Calculations on hexagonal Co3N with PBEsol+U yield a D(E) averaged from about 0.4 eV below to about 0.4 eV above E_F of 0.738 states/eV per atom, a spin polarisation of the electronic states near the Fermi level of -56.29 % and a maximum atom-resolved spin moment of 1.391 Bohr magnetons.